- wurtzite cadmium sulfide, +1% strain applied along the [0001] axis: r²SCAN lowest optical phonon frequency at Γ (imaginary shown as negative) 42.65 cm-1, lattice thermal conductivity at 300 K, averaged over x, y and z 14.98 W/m-K, basal-plane (⊥ c) lattice thermal conductivity at T = 300 K 14.59 W/m-K, lattice contribution to the c-axis thermal conductivity at 300 K 15.77 W/m-K, direction-averaged lattice contribution to the thermal conductivity at 300 K with every element isotopically pure 15.76 W/m-K [experiment: unstrained CdS (P63mc): thermal conductivity = 20 W/(m K) (300 K, approximate); unstrained CdS (greenockite, P63mc): thermal conductivity = 14 W/(m K) (in the basal plane); unstrained CdS (wurtzite, P63mc): thermal conductivity = 0.2 W/(cm K) (along c)]
- Sc2InGaO6 (P-3m1): MACE-MPA-0+D3(BJ) (machine-learned potential) lowest optical phonon frequency at Γ (imaginary shown as negative) 46.35 cm-1
- tetragonal Cu2InGaS4 (I-4), sheared by +3.6% between the [001] and [110] axes: HISS lowest optical phonon frequency at Γ (imaginary shown as negative) 78.41 cm-1
- orthorhombic Ag3Y6Al2In (Immm), constrained to the Mg3Y6Al2In lattice: GGA-PBEsol lowest optical phonon frequency at Γ (imaginary shown as negative) 25.59 cm-1
- tetragonal ScIn2Al (I-4m2): GGA-PBEsol lowest optical phonon frequency at Γ (imaginary shown as negative) 82.54 cm-1
- cubic VRhSb (F-43m), external pressure of 7.5 GPa: r²SCAN lowest optical phonon frequency at Γ (imaginary shown as negative) 217.6 cm-1
- trigonal InAl3N2As2 (P3m1): PET-OMAD-S (machine-learned potential) lowest optical phonon frequency at Γ (imaginary shown as negative) 52.22 cm-1
- rhombohedral Mg2BiS (R-3m): r²SCAN lowest optical phonon frequency at Γ (imaginary shown as negative) 92.47 cm-1